CaMn7O12 (Im-3), F substituting for O, 8.33% F by BEEF-vdW (remark: not the ground state) => density of states within about 0.4 eV of the Fermi level 0.285 states/eV per atom, spin polarisation near the Fermi level 21.36 %, net spin moment of the cell 27.99 μB, largest spin moment on one atom 3.813 μB
trigonal Cd2Zn4SeTe5 (P3m1, No. 156), V_Te⁰ center (site 2 of 5), 36 atoms/cell by r2SCAN meta-GGA => mean outward shift of the defect site's first shell of neighbours -0.053 Å, largest shift of a host atom 1.054 Å
orthorhombic BaCaZnP2 (Cmc21, No. 36), (100) surface plane, 4.2-Å-thick slab by r2SCAN meta-GGA => electron affinity 1.3 eV
trigonal Pd2Si (P31m, No. 157), Sn_Si center (site 2 of 2), 1 out of 9 by DFT (PBEsol) => density of states within about 0.4 eV of the Fermi level 0.215 states/eV per atom
tetragonal Be12Mo (I4/mmm, No. 139) by mBEEF => density of states within about 0.4 eV of the Fermi level 0.154 states/eV per atom
monoclinic Na2LaYTe3S (Pm, No. 6) by optB88-vdW (remark: doubtful: it includes the strain energy of another functional's geometry) => energy of mixing from Na2LaYS4 and Na2LaYTe4 in the P2/m structure 36.15 meV/atom
rhombohedral MnFe2Ni2 (R-3m, No. 166) by HSE06 hybrid DFT => calculated band gap 0.0 eV
cubic Nb6RhNi (Pm-3, No. 200), Nb_Ni⁰ center, 32 atoms/cell by v2-sregTM => density of states within about 0.4 eV of the Fermi level 0.956 states/eV per atom
Nb2FeB2 (P4/mbm) by HSE12s => density of states within about 0.4 eV of the Fermi level 0.218 states/eV per atom, spin polarisation near the Fermi level -3.50 %, largest spin moment on one atom 3.261 μB
monoclinic Ti4Mo (P21/m, No. 11) by MACE-MPA-0 (machine-learned potential) => bulk modulus 102 GPa
monoclinic Ag7AuAlGeSb (Cm, No. 8) by r2SCAN meta-GGA => density of states within about 0.4 eV of the Fermi level 0.296 states/eV per atom, shear modulus (Hill average) 20.93 GPa, Young's modulus (Hill average) 58.54 GPa, energy of mixing from Ag7AuAl2Sb and Ag7AuGe2Sb in the Cm structure 1.823 meV/atom, Poisson's ratio (Hill average) 0.399, longitudinal speed of sound in a polycrystal 3.541 km/s
orthorhombic TaNb2MoW12 (Fmmm, No. 69) by HSE12s => density of states within about 0.4 eV of the Fermi level 0.336 states/eV per atom